cubic TiVMoIr [F-43m, no. 216] | r²SCAN | mean Bader charge (Ti): 1.39 e | mean Bader charge (V): 1.04 e | mean Bader charge (Mo): -0.32 e | mean Bader charge (Ir): -2.11 e
cubic Ce₃CBi [Pm-3m, no. 221] | r²SCAN | sizes of spin moments (with spin-orbit coupling, Ce): 0.78 μB | net spin moment (with spin-orbit coupling): 2.70 μB per formula unit
monoclinic tellurium (Te) [C2/m, no. 12] | r²SCAN+rVV10 | electrons per atom (filled shells, Te 5s): 1.9 | band centre from the Fermi level (filled shells, Te 5s): -11.58 eV | electrons per atom (filled shells, Te 5p): 4.0 | band centre from the Fermi level (filled shells, Te 5p): -3.35 eV
cubic Cs₂PdH₆ [Fm-3m, no. 225] | r²SCAN | mean Bader charge (Cs): 0.83 e | mean Bader charge (Pd): 0.19 e | mean Bader charge (H): -0.31 e
tetragonal CsYS₄ [P4/nbm, no. 125] | HSE | calculated least direct gap: 2.24 eV | calculated band gap with spin-orbit coupling: 2.01 eV
tetragonal Ca₂YbCu₂O₄Br₂ [I4/mmm, no. 139] | r²SCAN+U+rVV10 | field gradient Vzz (Ca): 0.94 ×10²¹ V/m² | field gradient's asymmetry (Ca): 0.02 | quadrupole coupling size (Ca): 0.926 MHz | highest NQR line (Ca): 0.198 MHz | field gradient Vzz (Cu): 3.24 ×10²¹ V/m² | field gradient's asymmetry (Cu): 0.02
monoclinic C₆H₁₈N₂O₆P₂ [P2₁/c, no. 14] | r²SCAN+rVV10 | energy above hull: 126 meV/atom | cohesive energy: 4.27 eV/atom | density: 1.67 g/cm³
C2H7Cl2MnNO2 [C2/c] | r²SCAN+U+rVV10 | formation energy: -0.87 eV/atom
cubic HfNi₄Cu [F-43m, no. 216] | r²SCAN | mean Bader charge (Hf): 1.73 e | mean Bader charge (Ni): -0.41 e | mean Bader charge (Cu): -0.10 e
cubic CaLaAgAu [F-43m, no. 216] | r²SCAN | plasma frequency: 4.56 eV | rms Fermi velocity: 5.33 ×10⁵ m/s | resistivity times mean free path: 13.1 ×10⁻¹⁶ Ω m²
monoclinic HfGe₂O₆ [C2/c, no. 15] | r²SCAN | mean Bader basin volume (Hf): 10.3 Å³ | mean Bader basin volume (Ge): 7.6 Å³ | mean Bader basin volume (O): 16.3 Å³
tetragonal VRh₂Pd [P4/mmm, no. 123] | r²SCAN | bulk modulus: 238 GPa
LiAg2NpS4 [P2/m] | r²SCAN | states at the Fermi level: 0.059 per eV per atom
monoclinic C₃H₇BaN₃O₃S₃ [P2₁/c, no. 14] | r²SCAN+rVV10 | electron mass (along b): 2.7 m_e | electron mass (at 2° from c): 3.6 m_e | electron mass (at 2° from the normal to the bc plane): 14 m_e
orthorhombic Sr₃Mg₃Ga₈ [Immm, no. 71] | r²SCAN | elastic constant (C44): 40.5 GPa | elastic constant (C55): 35.7 GPa | elastic constant (C66): 57.6 GPa
trigonal TlMnNpBr₆ [P-31c, no. 163] | HSE | calculated band gap: 3.69 eV